crystal & symmetry & system & theory & remark & result & experiment \\
\hline
ReTe$_3$(3 1 0) surface & #204 & - & r2SCAN+rVV10 & perhaps lowered by a distortion & surface energy per unit area 0.57 J m⁻² & - \\
Na$_2$Sr$_4$O$_{10}$ & #12 & - & r²SCAN & - & ρ 4.21 g/cm³; energy above the convex hull of competing phases 16 meV per atom; E$_{coh}$ 4.21 eV atom⁻¹ & - \\
LiMg2GaTe4 & I-42m & - & HSE & - & calculated smallest direct gap 2.88 eV; calculated band gap with SOC 2.41 eV & - \\
Ti$_6$N$_7$(0001) surface & #164 & - & r²SCAN & - & surface energy per unit area 0.04 J m⁻² & - \\
V$_6$Mg$_4$Ca$_5$O$_{24}$ & #70 & - & HSE & - & calculated smallest direct gap 4.95 eV; ρ 3.43 g/cm³; energy above the convex hull of competing phases -21 meV per atom & V6Mg4Ca5O24 (Ia-3d): optical gap 2.59 eV (powder, undoped, UV-vis diffuse reflectance) \\
NiY$_3$Te$_2$ & #12 & - & r²SCAN & - & magnetic moment per atom 0.00 μ_B/atom & - \\
Ni$_7$TaP$_2$(0 0 1) surface & #139 & no spin & r²SCAN & - & surface energy per unit area 1.64 J m⁻² & - \\
GaInS$_2$ & #31 & - & r2SCAN+rVV10 & - & formation energy from the elements -0.69 eV atom⁻¹ & - \\
Hf$_4$Lu$_2$BaS$_{12}$ & #12 & - & a fit to the RPA's screening (on r2SCAN's bands) & - & range-separation parameter μ 1.21 Å⁻¹ & - \\
Au$_2$TeBr$_6$ & #148 & - & G0W0 with spin-orbit coupling & - & calculated electronic band gap 2.20 eV & - \\
Ga14RuSiN16 & Cm & - & r²SCAN & - & ρ 6.07 g/cm³; energy above the convex hull of competing phases 134 meV per atom; E$_{coh}$ 4.51 eV atom⁻¹ & - \\
CaGe(1 0 0) surface & #63 & - & r²SCAN & - & work function Φ 3.63 eV & - \\
Ta$_4$SrO$_{11}$ & #182 & - & r²SCAN & - & ρ 7.81 g/cm³; energy above the convex hull of competing phases -15 meV per atom; E$_{coh}$ 7.28 eV atom⁻¹ & - \\
Zn$_2$Ba$_2$As$_2$O & #115 & - & r2SCAN+rVV10 & - & bulk modulus K 57 GPa & - \\
Mo$_2$CrO$_6$ & #136 & - & r2SCAN+U & - & overpotential for the oxygen evolution reaction (OER) 0.50 V; ΔG(OH* → O*) 1.73 eV; ΔG(*OH) 0.46 eV; abs(ΔG_O* − ΔG_OH* − 1.6 eV) 0.13 eV & - \\
Ba$_3$SrO$_8$ & #13 & - & HSE & - & calculated electronic band gap 3.96 eV & - \\
Pt$_3$IrNi$_{12}$Sc$_6$Si$_7$ & #160 & helium in an interstitial position ($\mathrm{He_{i}}$) & r²SCAN & - & binding energy E$_b$ of one inserted He atom -0.97 eV; partial atomic volume of a single added He atom 1.4 Å3; Δμ$_{tot}$ of the cell upon incorporation of a single He atom 0.00 μB & - \\
Hf2Al3C4 & P63/mmc & (0001) surface & the study of adsorption in HSE06 (starting from r2SCAN's structures) & - & HSE06 adsorption energy of O -1.34 eV & - \\
Au$_4$Pt$_{23}$Mg$_7$ & #65 & temperature: 1200 & PET-MAD, by classical dynamics & - & mean CLTE, 300 K to 1200 K (MD, universal potential) 15.4 ×10⁻⁶ K⁻¹ & - \\
TiRh & P4/mmm & - & r²SCAN & the magnetic order is undecided & maximum atomic magnetic moment μ$_{max}$ 0.28 μB; μ_0M_s 0.00 T; absolute value of the spin polarization at E$_F$ 0.00 %; energy by which FM order is favored over the best competing order -2 meV per magnetic atom & - \\
KTl3Cr2V2Cl10F2 & P1 & (150) surface & r²SCAN & may be polar & surface energy per unit area 0.43 J m⁻² & - \\
CaGa2Te4 & I-4 & - & r²SCAN & - & shear modulus G 8 GPa; Young's modulus 22 GPa & - \\
thallium(I) selenide & #194 & - & r2SCAN+rVV10 & - & bulk modulus K 22 GPa & - \\
BaMgBeTe3 & Cmcm & - & r²SCAN & - & magnetic moment per atom 0.00 μ_B/atom & - \\
Al$_4$Zn$_4$Cd$_3$Se$_{12}$ & #1 & - & r²SCAN & - & atomic volume 25.2 Å3/atom & - \\
NiGe2 & P4/mbm & - & r²SCAN & - & ρ 7.55 g/cm³; energy above the convex hull of competing phases 74 meV per atom; E$_{coh}$ 4.23 eV atom⁻¹; N(E$_F$) 0.39 per eV per atom & - \\
Al$_3$GaTe$_6$(1 1 0) surface & #1 & - & r2SCAN+rVV10 & - & surface energy per unit area 0.51 J m⁻² & - \\
AgVMoO5(TeO3) & P21/c & - & r²SCAN & - & shear modulus G 15 GPa; Young's modulus 38 GPa & - \\
Ni$_9$Si & #65 & - & r2SCAN, from the Fermi surface & - & directionally averaged Drude plasma energy 4.66 eV & - \\
Y2GaTe & Cmcm & - & r2SCAN+rVV10 & - & atomic volume 26.2 Å3/atom & - \\
Pd$_3$Ni$_3$Ti$_2$(10$\bar{1}$1) surface & #194 & no spin & r²SCAN & - & surface energy per unit area 2.15 J m⁻² & - \\
UPb$_2$O$_5$(0 0 1) surface & #14 & - & HSE06, as a correction to r2SCAN+rVV10 & a learned potential puts a cut that couldn't be used 0.14 J/m² lower & ionization potential from the HSE06 hybrid functional 5.11 eV; electron affinity χ calculated with HSE06 1.98 eV & - \\